Simulation summary

[HSE06 on r2SCAN geometries] InGaZnO4 with an amorphous structure, H atom (of a hydroxyl; nearest O at 0.974 and 2.32 Å; its O has Zn at 2.08 Å (which has 4 O), Ga at 2.13 Å (5 O), In at 2.18 Å (5 O)) at interstitial H (charge +1; as a hydroxyl; nearest metals Zn at 2.5 Å, Ga at 2.5 Å, In at 2.6 Å, In at 3.4 Å and In at 3.4 Å) (remark: such values missed their lab check, which had only other elements; a learned potential made the glass): ²H quadrupole coupling C_Q (eQV_zz/h) = 0.277 MHz, η (EFG) = 0.06